DFT results

Q: What does PET-OMAD-S (machine-learned potential) give for ZrTa3C4 in C2/m, No. 12 (-1.6% uniaxial deformation along [100])?
A: The strain energy is 2.804 meV per atom and the axial stress under uniaxial loading (tensile positive) is -4.974 GPa.

Q: What does PET-OMat-S (machine-learned potential) give for BaCu3O4 in Cmmm, No. 65 (-1.5% uniaxial deformation along [100])?
A: The strain energy is 2.052 meV per atom and the axial stress under uniaxial loading (tensile positive) is -2.802 GPa.

Task: estimate the GFN1-xTB (tight binding) result for Ga2Al3BAs6 in Cm, No. 8 (+2.4% (010) biaxial strain, out-of-plane dimension fixed).
Answer: strain energy 11.85 meV per atom and mean in-plane normal stress in the tension-positive convention 3.594 GPa

Task: estimate the PBEsol result for CrSi (chromium monosilicide) in P213, No. 198 (biaxially strained by +3% in the (111) plane).
Answer: strain energy 26.70 meV per atom and mean in-plane normal stress in the tension-positive convention 11.42 GPa

Q: What does rev-vdW-DF2 give for TlGaSSe in P63mc (+1.2% uniaxial strain along [11-20])?
A: The strain energy is 0.612 meV per atom and the axial stress under uniaxial loading (tensile positive) is 0.666 GPa.

Q: What does WC give for Cd3In in Pm-3m (+2.4% biaxial strain in the (001) plane) (remark: doubtful)?
A: The strain energy is 7.494 meV per atom.

Task: estimate the EAM (force field) result for Fe5Co2Pd in I-4m2, No. 119 (biaxially strained by +1.5% in the (001) plane).
Answer: strain energy 2.824 meV per atom and mean in-plane normal stress in the tension-positive convention 2.554 GPa

Task: estimate the SevenNet-0 (machine-learned potential) result for Y2FeAu in P4/mmm (-0.75% biaxial strain in the (001) plane).
Answer: strain energy 0.589 meV per atom and mean in-plane normal stress in the tension-positive convention -0.555 GPa

Q: What does r²SCAN give for Ag9Cu3Sn4 in Pm (-4.5% biaxial strain in the (010) plane, other dimensions held) (remark: doubtful)?
A: The strain energy is 55.66 meV per atom.

Q: What does HSE06 give for Nb2V3Mo in R-3m, No. 166 (-3% (0001) biaxial strain, out-of-plane dimension fixed)?
A: The strain energy is 45.62 meV per atom and the mean in-plane normal stress in the tension-positive convention is -16.92 GPa.

Q: What does PET-OMat-S (machine-learned potential) give for LiCu3ZrTe4 in P-43m, No. 215 (+1.2% [001]/[110] shear strain)?
A: The strain energy is 0.131 meV per atom and the shear stress is 0.132 GPa.

Q: What does SevenNet-l3i5 (machine-learned potential) give for Na3CrH6 in C2/m (-0.5% biaxial strain in the (001) plane)?
A: The strain energy is 0.089 meV per atom and the mean in-plane normal stress in the tension-positive convention is -0.250 GPa.